Computed values

Calculations on cubic K2LiAlH6 with r2SCAN yield a formation energy from the elements of -0.4 eV/atom. Calculations on Al3 Co1 Ni3 Si1 [R3, No. 146] with r2SCAN yield a volume per atom of 12 Å³ per atom.